Calculated properties

When a nitrogen-on-oxygen substitution neighboring a zinc-on-aluminum substitution in α-aluminum(III) oxide (space group R-3c) (charge 0, spin 1, about C1 symmetry, nucleus: O with 4 Al at 1.86 to 1.99 Å, 2.61 Å from the atom with the most spin) is calculated with HSE, the p-projected spin magnetization within the atom's PAW sphere is 0.040 electrons. When a chromium-on-silicon substitution in zincblende SiGe (an ordered alloy, charge 0, spin 1, about Td symmetry, nucleus: Cr with 4 Ge at 2.48 Å, part of the defect and with the most spin) is calculated with r2SCAN on HSE06 geometries (remark: may be spin-contaminated), the integrated spin magnetization in the atom's Voronoi volume is 3.265 electrons. We ran r2SCAN with HSE06 band edges on a silicon-on-aluminum substitution in AlGa7As8 (space group F-43m) (ordered alloy, under the most favorable growth conditions for the defect, Δμ_Si = -0.16 eV and Δμ_Al = -1.16 eV relative to the elemental phases) (remark: not checked against measurements) and found that its formation energy E_f of the defect with charge +1 for a Fermi level at the top of the valence band is -0.42 eV, its formation energy E_f of the defect with charge -1 for a Fermi level at the top of the valence band is 3.24 eV and its formation energy for EF in the middle of the band gap is 0.32 eV. We ran r2SCAN+rVV10 on (Gd,Si):Hf0.5Zr0.5O2, tetragonal P42/nmc, 12.5% Gd plus 6.25% Si cation-site substitution with compensating vacancies on 3.12% of O sites (fully relaxed, single Hf13Zr13Gd4Si2O62 SQS) (remark: not checked against measurements; the tetragonal cell is distorted, and is tetragonal only on average) and found that its bulk modulus K (VRH) is 208 GPa and its arithmetic mean of the Voigt and Reuss shear moduli is 69 GPa. We ran r2SCAN+rVV10 on the etch step (*Si)3SiBr + H2O(g) + H2O(g) → (*Si)3Si(OH) + HBr(g) + H2O(g) (H2O replacing Br, with a second H2O as the proton's relay) on Si(111), with one Br on each top Si atom (1.15 nm² cell) (remark: its k-points omit Γ, so the gap may be too wide) and found that its slab valence band maximum (VBM) including surface states, relative to vacuum, before reaction is -5.68 eV, its vacuum-referenced lowest unoccupied eigenvalue of the slab prior to the step is -4.40 eV, its vacuum-aligned highest occupied level of the product slab, free of gaseous products is -5.65 eV and its lowest unoccupied orbital energy ε_LUMO of the slab relative to E_vac (post-step, any volatile product removed) is -4.35 eV. We ran RPBE on r2SCAN geometries on vacancy-mediated migration of nickel in hafnium(IV) carbide (HfC) (space group Fm-3m) (replacing carbon, with a carbon-site vacancy as its partner) (remark: not checked against measurements) and found that its vacancy–solute binding energy, positive for attraction is 0.16 eV. We ran r²SCAN on an indium-on-nickel substitution in nickel disilicide (NiSi2) (space group Fm-3m) (remark: not checked against measurements) and found that its defect formation energy of dissolved In, chemical potentials fixed by bulk In and bulk Ni is 5.69 eV. We ran PBEsol on HSE06 geometries on an O vacancy (charge 0; 0.1 Å into the amorphous HfO2 from the SiO2/HfO2 interface nearest the channel's upper face; nearest its centre are Si at 1.3 Å, O at 1.7 Å and Hf at 2.1 Å) in a stack of HfO2/SiO2 on a (001)-oriented silicon substrate (remark: atoms' shifts narrowly missed their lab check; one small model of the interface; includes a wider rearrangement of the stack; atoms move off their sites) and found that its initial-state ΔBE(O 1s) due to the defect (single atom, lower ΔBE of 2 site types 2.8 Å from defect center) is -0.39 eV, its initial-state contribution to the defect-induced O 1s binding-energy shift ΔEB of an individual atom 2.8 Å from the defect center (algebraically higher of 2 distinct shifts at that distance) is -0.13 eV, its initial-state ΔBE(O 1s) due to the defect (single atom, lower ΔBE of 2 site types 2.9 Å from defect center) is 0.61 eV, its initial-state contribution to the defect-induced O 1s binding-energy shift ΔEB of an individual atom 2.9 Å from the defect center (algebraically higher of 2 distinct shifts at that distance) is 1.94 eV, its initial-state Hf 4f binding energy shift due to the defect, for a single atom 3.0 Å from the defect centre is 0.05 eV and its initial-state O 1s binding energy shift due to the defect, for a single atom 3.0 Å from the defect centre is 0.13 eV. When an aluminum-on-gallium substitution neighboring a manganese-on-gallium substitution in wurtzite gallium mononitride (charge -1, spin 5/2, about C1 symmetry, nucleus: Ga with 4 N at 1.90 to 1.96 Å, 3.18 Å from the atom with the most spin) is calculated with HSE, the CQ(⁶⁹Ga) is -13.3 MHz, the quadrupole asymmetry parameter is 0.30, the integrated spin magnetization in the atom's Voronoi volume is 0.010 electrons, the s-projected spin magnetization within the atom's PAW sphere is 0.002 electrons, the p-projected spin magnetization within the atom's PAW sphere is 0.002 electrons and the d-orbital spin population in the atom's PAW sphere is 0.003 electrons. When a Cl atom (bonded to W; one of 2 alike) of intact adsorbed WO2Cl2 on low-cristobalite SiO2 (101) facet terminated by single silanols at 4.9/nm² (adsorbed at an areal density of 0.61/nm²) is calculated with r2SCAN ΔSCF on r2SCAN+rVV10 geometries (remark: its lab check passed, but had no case like this), the Cl 2p3/2 binding energy (referenced to the vacuum level of the adsorbate-free surface, calibrated to one measured line) is 205.68 eV. When the reaction Co(CH3NC(CH3)NCH2)* → Co* + CH3NC(CH3)NCH2* on Co/Si-terminated CoSi2(110) is calculated with RPBE//rev-vdW-DF2 (remark: this method puts whole depositions too far uphill), the ΔE_rxn (species adsorbed separately) is -0.81 eV. When a vanadium-on-silicon substitution neighboring hydrogen at an interstitial site in 4H-carborundum (Si_h site, net magnetic moment 2 μB at q = 0 and 1 μB at q = -1, not the lowest-energy form but a metastable one at q = 0) is calculated with HSE, the offset ΔQ of the potential energy curve minima for charge states 0 and -1 is 2.96 amu^½ Å and the largest atom displacement on changing charge state, 0/-1 is 1.54 Å. We ran r2SCAN on HSE06 geometries on a gold-on-gallium substitution in zincblende gallium monoarsenide (charge 0, spin 1, about C3v symmetry, nucleus: As with 3 Ga at 2.42 to 2.43 Å and 1 Au at 2.47 Å, 2.47 Å from the atom with the most spin) (remark: the ground state is unsure; sensitive to the k-mesh; rough, as it's sensitive to the k-mesh; the isotropic part lacks core polarization; in a test radical the isotropic part was over 25% off the all-electron value) and found that its ⁷⁵As isotropic hyperfine coupling constant a_iso is -15.5 MHz and its ⁷⁵As anisotropic hyperfine constant b (A∥ = a + 2b) is -5.56 MHz. We ran r²SCAN on a Ga atom (neighbours O at 1.87, 1.91, 1.92 and 1.99 Å; H at 1.80 Å; nearest metal Zn at 2.84 Å; 1.8 Å from the defect) at interstitial H (charge -1; as H on metal; nearest metals Ga at 1.8 Å, In at 1.9 Å, Ga at 2.6 Å, In at 2.8 Å and Zn at 3.5 Å) in amorphous InGaZnO4 (cooled at 3 K/ps) (remark: not checked against measurements; a learned potential made the glass; usually not the lowest form at this charge; includes a lasting rearrangement of the glass; without the cell's charged background, about 0.2 eV higher per unit of positive charge; with the core hole its sign may differ) and found that its Ga 1s binding energy shift in the initial-state approximation, relative to the Ga mean in the pristine film is 0.05 eV and its Ga 1s binding energy shift without final-state effects, relative to the same atom in the absence of the defect is 0.14 eV. When fluorine at an interstitial site in molybdenum monocarbide (MoC) (space group P-6m2) (in equilibrium with F2 at 1 bar, compound phases excluded) is calculated with r²SCAN (remark: not checked against measurements), the log₁₀ ceq (dissolved F atoms per host atom, T = 100 °C) is -32.6, the log₁₀ ceq (dissolved F atoms per host atom, T = 400 °C) is -20.0 and the log₁₀ ceq (dissolved F atoms per host atom, T = 800 °C) is -14.1. When an O atom (neighbours Ga at 1.84 Å (which has 4 O), Zn at 1.98 Å (4 O), Ga at 2.01 Å (5 O), Zn at 2.16 Å (5 O)) in In-Ga-Zn oxide (amorphous, 1:3:2 metal atomic ratio) (pristine structure from quench run 6) is calculated with LAK ΔSCF on r2SCAN geometries (remark: not checked against measurements; a learned potential made the glass), the O 1s XPS binding energy shift vs. the mean over O atoms in the defect-free film is 0.41 eV. When the reaction B-N + H2S → B-SH + H-N of one molecule with one B-N bond in amorphous sp²-bonded BN (at one 1.51 Å bond picked as typical, with the attacked B bonded to 3 N, and the leaving N to 3 B at angles of 102° and 125° to the bond) is calculated with r2SCAN+rVV10 (remark: the glass is a bond-switching model; the highest of 3 saddles; rough, as the saddle's unstable mode wasn't resolved; a higher saddle may lie on the way), the zero-point vibrational energy (ZPVE) correction to the saddle-point energy relative to the free molecule and the gas-free glass is 0.14 eV. When Si-Si cleavage by HF2⁻(aq) in SiGe modeled as the Si(OH)3-Si(SiH3)2GeH3 cluster (3 added explicit waters, c(etchant) = 1 mol/L, along the associative path) is calculated with ωB97M-V/SMD//B3LYP-D4 (remark: this method missed its lab check; the change with temperature is unreliable), the free energy of activation ΔG_act (80 °C, max. rise from reactants or any prior minimum) is 44.9 kJ mol⁻¹ and the log₁₀(k_TST/s⁻¹) per bond (80 °C, [etchant] = 1 M) is 6.2. When an O atom (bonded to 3 Ga at 1.86 to 1.89 Å) in In-Ga-Zn oxide (amorphous, 1:2:1 metal atomic ratio) (pristine structure from quench run 5) is calculated with r2SCAN with semicore states (remark: such values missed their lab check; a learned potential made the glass), the ¹⁷O NMR quadrupolar coupling parameter C_Q is 5.69 MHz. We ran HSE on an N atom (bonded to 4 Si at 1.78 to 1.96 Å; 2.1 Å from the defect's centre; 4.1 Å into the amorphous Si3N4 from the interface at the N face (000-1) of Al0.25Ga0.75N) at an N vacancy (charge +3; 4.0 Å into the amorphous Si3N4 from the interface at the N face (000-1) of Al0.25Ga0.75N) in a stack of Al0.25Ga0.75N capped with Si3N4 on its polar surfaces (remark: one small model of the interface) and found that its nitrogen partial atomic charge (IAO scheme, ground state) is -1.03 e. We ran r²SCAN on Os migration by the vacancy mechanism in Ir (space group Fm-3m) (on Ir's site, paired with a vacancy of Ir) (remark: this method missed its lab check on differences between solutes) and found that its diffusion activation energy at the equilibrium vacancy concentration is 4.85 eV and its extrinsic diffusion activation energy (fixed vacancy concentration) is 3.20 eV. We ran PBEsol (partly with r2SCAN force constants) + T-matrix and Boltzmann transport on Co on Zn's site in wurtzite ZnO (space group P63mc) (neutral, 3 unpaired electrons, 1e20 defects/cm³) (remark: the same calculation in r2SCAN missed its lab check; leaves out scattering by the defect's spin or reorientation; the change in the bonds probably reaches beyond the atoms calculated; the longest shear waves are probably too slow; sensitive to a small gap between the defect's levels) and found that its mode-averaged phonon-defect scattering rate at 0.5 THz with only the interatomic force constants (IFCs) perturbed is 0.0022 ns⁻¹ and its mode-averaged phonon-defect scattering rate at 1 THz with only the interatomic force constants (IFCs) perturbed is 0.035 ns⁻¹. When the gas-phase oxidative addition MoHCp(CO)2 + HCl → MoH2CpCl(CO)2 is calculated with ωB97X-D3(BJ), the net atomic charge of Mo in the product from Hirshfeld population analysis is 0.36 e. We ran HSE on interstitial hydrogen near the Al2O3/Si(001) heterointerface (0.8 Å into the Si from interface 1, the upper (001) face of Si against Al2O3, bonded to 1 O at charge +1, bonded to 1 Si at charge -1) (remark: one site in one model; shallow levels aren't counted; its depth differs with its charge) and found that its defect charge stable across the Si bandgap is 1 e. When a shorted FeCAP made of (001)-oriented Pca21 Hf0.5Zr0.5O2 and Mo(110) electrodes (8 cation planes thick, ordered alloy, bcc Mo strained to fit the film, abrupt single-domain model, polarization counted from cubic fluorite, with Ti in place of all the outermost cations at its top interface, at the top electrode) is calculated with PBEsol with a finer k-mesh on r2SCAN+rVV10 geometries (remark: the same calculation in r2SCAN+rVV10 missed its lab check; includes any change in the interface's bonding), the change in electron barrier height on polarisation reversal (pointing away from the electrode minus towards it) is -0.90 eV. We ran RPBE on interstitial C at the Σ5 (310)[001] symmetric tilt grain boundary in θ-CuAl2 (one solute atom per 0.91 nm²) (remark: not checked against measurements; on the faces it's nearly two separate defects; the fracture surfaces are metastable) and found that its Rice-Wang embrittlement energy per solute atom, signed negative for embrittlers and positive for cohesion enhancers, solute at its lowest-energy site on either fracture surface is -0.41 eV. When a Ga atom (bonded to 5 O; 3.33 Å from the defect) at an O vacancy with one H 2.5 Å away (charge -1; as H on metal; the missing O was bonded to 1 Ga and 2 Zn; the metals nearest to the vacant site are Ga at 1.6 Å, Zn at 1.7 Å, Zn at 2.2 Å, Ga at 2.9 Å and Ga at 3.3 Å) in amorphous Ga-Zn oxide (Ga:Zn = 1:1) is calculated with r²SCAN (remark: not checked against measurements; a learned potential made the glass; metals trap two of the electrons; without the cell's charged background, about 0.2 eV higher per unit of positive charge; with the core hole its sign may differ), the Ga 1s binding energy shift in the initial-state approximation, relative to the Ga mean in the pristine film is -0.13 eV and the Ga 1s binding energy shift without final-state effects, relative to the same atom in the absence of the defect is 0.01 eV. When missing O atom near the interface of amorphous HfO2 with amorphous SiO2, atomistic model 2 (5.3 Å into the amorphous SiO2 from interface 1, total charge 0, reaction: Si-Si + H2O → Si-OH + H-Si) is calculated with HISS + transition-state theory with a kT/h prefactor (remark: one path at one site in one model; not checked against measurements), the base-10 logarithm of the zero-point-corrected forward rate in s⁻¹ at 125 °C is 0.0, the base-10 logarithm of the zero-point-corrected forward rate in s⁻¹ at 400 °C is 5.5, the log10 of the ZPE-corrected reverse rate constant in s⁻¹ at 125 °C is -24.6 and the log10 of the ZPE-corrected reverse rate constant in s⁻¹ at 400 °C is -9.0. When gaseous TaCl4 (name: tantalum tetrachloride) is calculated with G0W0@ωB97X-D3(BJ)//ωB97X-D3(BJ) (remark: not checked against measurements), the electron binding energy of occupied level 7, numbered downward from the highest with degenerate levels taken together is 13.7 eV, the electron binding energy of occupied level 8, numbered downward from the highest with degenerate levels taken together is 14.1 eV, the electron binding energy of occupied level 9, numbered downward from the highest with degenerate levels taken together is 14.6 eV, the electron binding energy of occupied level 10, numbered downward from the highest with degenerate levels taken together is 25.1 eV and the electron binding energy of occupied level 11, numbered downward from the highest with degenerate levels taken together is 25.4 eV. We ran PBEsol on rescaled r2SCAN geometries on a single O atom inserted into amorphous Cu50Zr50 (average over simulation cells, zero-point energy not included) (remark: not checked against measurements; for H in metallic glasses such barriers are mostly above the measured ones; a learned potential made the glass) and found that its Ea per atom for permeation from triplet O2(g) is -3.78 eV. We ran ωB97M-V/C-PCM//B3LYP-D4 on the aqueous cleavage of the Si-O bond of SiF3-OSi(OH)3 (a cluster model of SiO2) by H3PO4 with H3O⁺ (3 further explicit waters, etchant at 1 mol/L, its parts already together, an alternative to the lowest path found, associative path) (remark: this method missed its lab check) and found that its free energy of activation ΔG_act (25 °C, max. rise from reactants or any prior minimum) is 77.3 kJ mol⁻¹. When a gain peak (mostly the umbrella of CH3 bonded to Si) in the infrared difference spectrum (after less before, reacting groups only, field normal to the surface, 20 cm-1 line width) of the step SiMe3Cl → SiMe3* + Cl* on bare TiN(100) (1.2 nm² cell) is calculated with r2SCAN+rVV10 (remark: not checked against measurements; the product may have lower forms), the IR intensity gained per cell (single-line equivalent at equal height) is 11 km/mol.